Computed values

CaMgAgAlS<sub>4</sub> in I-4 by DFT-PBEsol => mean high-frequency relative permittivity 4.950, direction-averaged n(0) 2.225, n<sub>e</sub> − n<sub>o</sub> -0.099
Sc<sub>2</sub>B<sub>2</sub>O<sub>4</sub>SeS in Cm, on the lattice of Y2B2O4SeS by r2SCAN+D3(BJ) => mean high-frequency relative permittivity 4.361, direction-averaged n(0) 2.088
Mg<sub>3</sub>BN<sub>3</sub> in P4/mmm by AK13 => mean high-frequency relative permittivity 4.169, direction-averaged n(0) 2.042
B<sub>3</sub>As<sub>2</sub>N in Cmc2<sub>1</sub> by DFT-PBEsol => mean high-frequency relative permittivity 9.409, average κ<sub>L</sub> at room temperature 107.5 W m-1 K-1, orientation-averaged phonon thermal conductivity at room temperature for isotopically pure material 108.7 W m-1 K-1, direction-averaged n(0) 3.067
RbScC<sub>2</sub>S<sub>4</sub>O<sub>2</sub> in P-1 by DFT-r2SCAN => mean high-frequency relative permittivity 4.404, direction-averaged n(0) 2.099
Mg<sub>2</sub>TeO<sub>5</sub> in Cmcm by DFT-PBEsol => mean high-frequency relative permittivity 3.445, direction-averaged n(0) 1.856
Na5PS in P4/mmm by DFT-PBEsol (remark: doubtful) => mean high-frequency relative permittivity 6.258, direction-averaged n(0) 2.502
ordered Mg<sub>0.5</sub>Cd<sub>0.5</sub>Se<sub>0.5</sub>S<sub>0.5</sub> in Pc by DFT-PBEsol => mean high-frequency relative permittivity 5.889, direction-averaged n(0) 2.427
Li<sub>2</sub>LaScTe<sub>4</sub> in P2/m by DFT-PBEsol (remark: doubtful) => mean high-frequency relative permittivity 9.944, direction-averaged n(0) 3.153
ordered Mg<sub>1.5</sub>Zn<sub>0.5</sub>SiS<sub>4</sub> in R-3m by DFT-PBEsol (remark: doubtful) => mean high-frequency relative permittivity 6.763, direction-averaged n(0) 2.600
SrTeF<sub>6</sub> in Fm-3m by DFT-PBEsol => mean high-frequency relative permittivity 2.136, direction-averaged n(0) 1.461, n<sub>e</sub> − n<sub>o</sub> 0.000
AgRhS<sub>2</sub> in P-3m1, on the lattice of NaRhS2 by DFT-r2SCAN (remark: doubtful) => mean high-frequency relative permittivity 18.81, direction-averaged n(0) 4.337
ordered SrSi<sub>0.5</sub>Ge<sub>0.5</sub>N<sub>2</sub> in I-4 by DFT-r2SCAN => mean high-frequency relative permittivity 4.982, direction-averaged n(0) 2.232, n<sub>e</sub> − n<sub>o</sub> -0.087
Cs<sub>2</sub>AgAs in Cmcm, +1.5% biaxial strain in the (001) plane by DFT-PBEsol (remark: doubtful) => mean high-frequency relative permittivity 7.350, direction-averaged n(0) 2.711
ordered Mg<sub>0.5</sub>Hg<sub>0.25</sub>Zn<sub>0.25</sub>Te<sub>0.25</sub>Se<sub>0.75</sub> in Pmm2 by DFT-PBEsol (remark: doubtful) => mean high-frequency relative permittivity 7.556, direction-averaged n(0) 2.749
ordered Al<sub>0.75</sub>In<sub>0.25</sub>As<sub>0.25</sub>Sb<sub>0.75</sub> in Cm by DFT-PBEsol (remark: doubtful) => mean high-frequency relative permittivity 12.69, direction-averaged n(0) 3.562